Calculated properties

- Mg12Ag2AlGa [#65], (001) biaxial strain, ε∥ = +1%, ε⊥ = 0: DFT (PBEsol) nearest-neighbor distance averaged over all atoms 2.957 Å, shortest Al nearest-neighbour distance 2.909 Å, longest Al–X distance (X = first-shell neighbor) 3.243 Å